Calculated properties

PbS(100) on WSe2(0001) by r2SCAN+rVV10 with HSE06 band edges (remark: this method missed its lab check) → CBO (PbS − WSe2) -0.33 eV
La2Hf2O7(110) on BiAlO3(11-20) by r2SCAN+rVV10 with HSE06 band edges (remark: this method missed its lab check) → CBO (La2Hf2O7 − BiAlO3) 2.35 eV
Cu2CdGeTe4(001) on CsPbCl3(100) by r2SCAN+rVV10 with HSE06 band edges (remark: this method missed its lab check) → CBO (Cu2CdGeTe4 − CsPbCl3) -0.15 eV
BiS2(10-1) on MgSiAs2(001) by r2SCAN+rVV10 with HSE06 band edges (remark: this method missed its lab check) → CBO (BiS2 − MgSiAs2) -0.92 eV
BaMg2P2(0001) on Bi2Se3O10(110) by r2SCAN+rVV10 with HSE06 band edges (remark: this method missed its lab check) → CBO (BaMg2P2 − Bi2Se3O10) 0.30 eV
Fm-3m PbSe(100) on Cmc21 Ag2GeS3(010) by r2SCAN+rVV10 with HSE06 band edges (remark: this method missed its lab check) → CBO (PbSe − Ag2GeS3) -0.60 eV
Pbam Pb3O4(110) on Fd-3m Si(111) by r2SCAN+rVV10 with HSE06 band edges (remark: this method missed its lab check) → CBO (Pb3O4 − Si) -0.33 eV
P2/c ScTaO4(010) on Fm-3m PbTe(111) by r2SCAN+rVV10 with HSE06 band edges (remark: this method missed its lab check) → CBO (ScTaO4 − PbTe) 2.22 eV
SiSe2(110) on orthorhombic CsPbBr3(010) by r2SCAN+rVV10 with HSE06 band edges (remark: this method missed its lab check) → CBO (SiSe2 − CsPbBr3) 0.48 eV
I4/mmm Bi2O2Te(112) on I41/a BaMoO4(101) by r2SCAN+rVV10 with HSE06 band edges → CBO (Bi2O2Te − BaMoO4) -2.19 eV
GeSb2Te4(0001) on rhombohedral MoS2(0001) by r2SCAN+rVV10 with HSE06 band edges (remark: this method missed its lab check) → CBO (GeSb2Te4 − MoS2) -0.27 eV
Ge(110) on Ga2AsP(112) [zincblende (110)], fit 2 by r2SCAN+rVV10 (remark: not checked against measurements) → CBO (Ge − Ga2AsP) -0.33 eV
hexagonal MoTe2(0001) on Bi2Te2S(0001) by r2SCAN+rVV10 with HSE06 band edges (remark: this method missed its lab check) → CBO (MoTe2 − Bi2Te2S) 1.11 eV
BiOCl(001) on Ca3Ti2O7(100) by r2SCAN+rVV10 with HSE06 band edges (remark: this method missed its lab check) → CBO (BiOCl − Ca3Ti2O7) -3.45 eV
Bi2Se3O10(100) on PtS(112) by r2SCAN+rVV10 with HSE06 band edges (remark: this method missed its lab check) → CBO (Bi2Se3O10 − PtS) 0.51 eV
LaN(100) on PbSe(100) by r2SCAN+rVV10 with HSE06 band edges (remark: this method missed its lab check) → CBO (LaN − PbSe) -0.09 eV
I-42d AgAlSe2(101) on Fm-3m PbSe(100) by r2SCAN+rVV10 with HSE06 band edges (remark: this method missed its lab check) → CBO (AgAlSe2 − PbSe) 1.63 eV
Immm Sr2PdO3(001) on P4/nmm PbClF(001) by r2SCAN+rVV10 with HSE06 band edges (remark: this method missed its lab check) → CBO (Sr2PdO3 − PbClF) 1.29 eV
Rb3AuO(110) on BiAlO3(11-20) by r2SCAN+rVV10 with HSE06 band edges (remark: this method missed its lab check) → CBO (Rb3AuO − BiAlO3) -1.03 eV
R-3m Bi2GeTe4(0001) on P42/mnm MgF2(110) by r2SCAN+rVV10 with HSE06 band edges (remark: this method missed its lab check) → CBO (Bi2GeTe4 − MgF2) -3.53 eV
cubic ZnS(110) on Bi2Te2Se(0001) by r2SCAN+rVV10 with HSE06 band edges (remark: this method missed its lab check) → CBO (ZnS − Bi2Te2Se) 2.09 eV
tetragonal GeO2(100) on Bi4Si3O12(110) by r2SCAN+rVV10 with HSE06 band edges (remark: this method missed its lab check) → CBO (GeO2 − Bi4Si3O12) -1.99 eV
PbSe(111) on MoSe2(0001) by r2SCAN+rVV10 with HSE06 band edges (remark: this method missed its lab check) → CBO (PbSe − MoSe2) -0.10 eV
I-42d AgInS2(110) on Pm-3m TlBr(110) by r2SCAN+rVV10 with HSE06 band edges (remark: this method missed its lab check) → CBO (AgInS2 − TlBr) 0.10 eV
Ag2SO4(011) on Bi2S3(100) by r2SCAN+rVV10 with HSE06 band edges (remark: this method missed its lab check) → CBO (Ag2SO4 − Bi2S3) 1.65 eV
PbSe(100) on Ag2BaGeS4(001) by r2SCAN+rVV10 with HSE06 band edges (remark: this method missed its lab check) → CBO (PbSe − Ag2BaGeS4) -0.94 eV
Bi2Se3O10(110) on Sr3As4(010) by r2SCAN+rVV10 with HSE06 band edges (remark: this method missed its lab check) → CBO (Bi2Se3O10 − Sr3As4) -0.41 eV
Ba2CaWO6(001) on Pb2ZrTiO6(110) [perovskite (100)] by r2SCAN+rVV10 with HSE06 band edges (remark: this method missed its lab check) → CBO (Ba2CaWO6 − Pb2ZrTiO6) 0.01 eV
InP(110) on PbSe(110) by r2SCAN+rVV10 with HSE06 band edges (remark: this method missed its lab check) → CBO (InP − PbSe) 0.83 eV
Ge4As2Te7(0001) on Ba4Ta2O9(0001) by r2SCAN+rVV10 with HSE06 band edges (remark: this method missed its lab check) → CBO (Ge4As2Te7 − Ba4Ta2O9) -4.92 eV
c-BN(110) on PbSe(110) by r2SCAN+rVV10 with HSE06 band edges (remark: this method missed its lab check) → CBO (BN − PbSe) 3.22 eV
Pmn21 Cu2MgSiS4(110) on R-3m KBiS2(10-11) by r2SCAN+rVV10 with HSE06 band edges (remark: this method missed its lab check) → CBO (Cu2MgSiS4 − KBiS2) 1.16 eV